Within MACE-MPA-0 (machine-learned potential), B₂PN (#8) is found to have a bulk modulus K of 176 GPa. Within GGA-PBEsol, K3NaH4 (Pm-3m) is found to have a bulk modulus K of 16 GPa.